Computed values

Formula; Case; Method; Remark; Result
complexation reaction [Hf(OH)4(H2O)2] + NH2OH ⇌ [Hf(NH2O)(OH)3(H2O)2] + H2O in aqueous medium; ligand, in any protonation state: hydroxylamine; ωB97M-V/SMD//B3LYP-D4 with no outer waters; not checked against measurements, and ωB97M-V/SMD's mean absolute error on binding constants is 8.1 log units; "log K value for the reaction at 25 °C 2.4; standard Gibbs free energy of reaction at 25 °C -13.9 kJ mol⁻¹"
amorphous In-Zn oxide (In:Zn = 1:3); "O atom (bonded to 1 In and 3 Zn; 3.20 Å from the defect) at interstitial H (charge -1; as H on metal; nearest metals Zn at 1.6 Å, Zn at 1.8 Å, In at 2.2 Å, Zn at 2.6 Å and Zn at 3.4 Å)"; r²SCAN; "not checked against measurements; a learned potential made the glass; usually not the lowest form at this charge; includes a lasting rearrangement of the glass; without the cell's charged background, about 0.2 eV higher per unit of positive charge; with the core hole its sign may differ"; "O 1s binding energy shift in the initial-state approximation, relative to the O mean in the pristine film 0.51 eV; ΔEB(O 1s, initial state) with respect to the same site in the defect-free cell 0.05 eV"
gas-phase ion-pair formation e⁻ + SiMeF2 → SiF2⁻ + CH3⁺ + e⁻; -; B2GP-PLYP-D3(BJ)//ωB97X-D3(BJ); not checked against measurements; minimum energy thermochemically required for the reaction at 0 K 11.30 eV
RuCp2 adsorbed on bare Ir(111); coverage 0.98 per nm², reacted: split into RuC10H8 (on Ir) and 2 × H (on Ir), 2 C-H bonds opened; vdW-DF2; "the same calculation in r2SCAN+rVV10 missed its lab check; other products may be lower"; ΔE_ads, reactive, from the gas phase (exothermic < 0) -0.73 eV
the reaction Mo(HCl)(NH2)Cl* → Mo(NH2)Cl* + HCl* on Mo/N-terminated β-Mo2N(001); -; harmonic transition-state theory on r2SCAN+rVV10//rev-vdW-DF2; "the same calculation in rev-vdW-DF2 missed its lab check on barriers; the program warned about an electronic state; only an estimate, as no saddle converged"; base-10 logarithm of the per-site reverse rate constant in s⁻¹ at 300 °C and unit coverages 11.3
hydrogen loss from adsorbed HCN (HCN* → CN* + H*) on the Si/Ti-terminated C54-TiSi2(131) slab with bulk axes a < b < c; -; harmonic transition-state theory on RPBE//rev-vdW-DF2; the surface itself rearranges; "lg(k_fwd/s⁻¹) at 200 °C 7.7; lg(k_fwd/s⁻¹) at 300 °C 8.7; lg(k_fwd/s⁻¹) at 400 °C 9.5"
cobalt acetylacetonate complex Co(acac)2 adsorbed on Co(0001); acac: acetylacetonate; rev-vdW-DF2; -; "vibrational zero-point energy change accompanying adsorption -0.09 eV; net Bader charge of the adsorbate -1.15 e; Δφ on adsorption at 1.33 nm² per adsorbate -1.23 eV; top harmonic vibrational frequency of the adsorbed species 3043 cm⁻¹"
α-cristobalite SiO2(101) with 4.9 single silanols per nm²; "reaction O-AlCl2* + OH → O-AlCl(OH)* + Cl (ligand's substitution by a radical; following O-H* + AlCl3 → O-AlCl2* + HCl; the grafted Al is bonded to one O and one OH of the surface), 1.63 nm² cell"; transition-state theory on r2SCAN+rVV10; "not checked against measurements; an electron probably moves on adsorption; the products lie above the transition state; the surface has already gained unpaired spins"; "log10 surface reaction rate constant (s⁻¹, from the adsorbed state, 100 °C) 9.6; log10 surface reaction rate constant (s⁻¹, from the adsorbed state, 200 °C) 10.2; log10 surface reaction rate constant (s⁻¹, from the adsorbed state, 300 °C) 10.5; log10 surface reaction rate constant (s⁻¹, from the adsorbed state, 400 °C) 10.8"
amorphous indium gallium zinc oxide with an atomic ratio of In:Ga:Zn = 4:2:3; "O atom (bonded to 1 In, 1 Ga and 1 Zn; to 1 In, 2 Ga and 1 Zn without the defect; 2.45 Å from the defect) at an O vacancy holding one H (charge +1; as H on metal; the missing O was bonded to 1 In, 1 Ga and 1 Zn; nearest metals Ga at 2.0 Å, Zn at 2.0 Å, In at 2.2 Å, In at 3.2 Å and In at 3.3 Å)"; HSE06 on r2SCAN geometries; "such values missed their lab check; a learned potential made the glass; includes a lasting rearrangement of the glass"; C_Q(¹⁷O) 4.97 MHz
Ba3Ti2O7 in the Ruddlesden-Popper structure; (001) film at 0% biaxial strain, space group Fmm2, the ideal Ruddlesden-Popper cell's axes a ≤ b; GGA-PBEsol; "the same calculation in r2SCAN+rVV10 missed its lab check; functionals disagree on how polar it is; the cell is polar, so this may be a frozen ferroelectric's response; r2SCAN+rVV10 missed a lab check of how strain shifts anatase's soft mode"; "a-axis soft-mode frequency 144 cm⁻¹; soft-mode frequency ωs in the b direction 144 cm⁻¹; wavenumber of the soft transverse optical phonon polarised along c 136 cm⁻¹; fraction of the a-axis ionic permittivity due to the soft mode 0.53; relative weight of the soft mode in the phonon part of the permittivity (E ∥ b) 0.53; relative contribution of the soft mode to the lattice dielectric constant along c 0.10"
amorphous Ga-Zn oxide (Ga:Zn = 5:1); O atom (bonded to 1 Ga and 3 Zn at 1.86 to 2.14 Å), defect-free, quenched sample 2; LAK on r2SCAN geometries; "such values missed their lab check; a learned potential made the glass"; C_Q(¹⁷O) 2.33 MHz
O-site F dopant in amorphous InGaZnO (In/Ga/Zn = 2/1/3); at an O site originally bonded to Zn at 1.85 Å, Zn at 2.10 Å, In at 2.15 Å, Fermi level at the conduction band minimum, against ½F2 and ½O2; HSE; "a learned potential made the glass; not checked against measurements; one site in one model; includes a lasting rearrangement of the glass"; E_f (q = -1) 0.49 eV
a-Al2O3 with a surface OH coverage of 7.2 per nm²; "reaction [C6H13S]* + MoCl5 → Cl* + [C6H13S]MoCl4 at a full inhibitor layer of hexanethiol (bound by HexSH + OH* → C6H13S* + H2O; 4.5 per nm²), 1.11 nm² cell"; rev-vdW-DF2//r2SCAN+rVV10; "not checked against measurements; from a constrained structure, not a true saddle; one patch of a glass that a learned potential made; the slab has a lower form; the top may be a constrained point on the way into the layer"; ΔE‡ relative to the separated reactants 0.36 eV
Ge(001)-(2×1):H surface, apart from the reacting sites; reaction SiHCl3(g) → SiCl3* + H* (dissociative adsorption) at the two atoms of one dimer (bare Ge and bare Ge), 2.56 nm² cell; HSE06-D3(BJ)//r2SCAN+rVV10; r2SCAN+rVV10 missed its lab check on barriers; "Ea (relative to the adsorbed state) 0.59 eV; ΔETS with reactants at infinite separation as reference 0.02 eV; reverse barrier height Eb,rev 2.11 eV; max(Ej − Ei) over all states i and later states j of the reaction path 0.59 eV"
aqueous cleavage of the P-O bond of [PH(O)2-OCH2CH3]⁻ by OH⁻; 3 further explicit waters, etchant at 1 mol/L, associative path; ωB97M-V/SMD//B3LYP-D4; "this method missed its lab check; the change with temperature is unreliable; continuum solvation is poor at so high a charge"; "activation free energy at 80 °C (largest rise from the reactants or any earlier minimum) 127.7 kJ mol⁻¹; log10 k (Eyring, per bond, k in s⁻¹, 80 °C, 1 M etchant) -6.0"
(CuH)2(g) → 2 CuH(g); -; B2GP-PLYP-D3(BJ)//ωB97X-D3(BJ); not checked against measurements; BDE(0 K) 1.36 eV